DFT results

Ba8Bi4O17 (P1, triclinic) by DFT (r2SCAN) (remark: without LO-TO splitting) => highest Γ-point phonon frequency 619 cm-1
Be2MgP2 (P-3m1, trigonal) by DFT (r2SCAN) (remark: without LO-TO splitting) => highest Γ-point phonon frequency 529 cm-1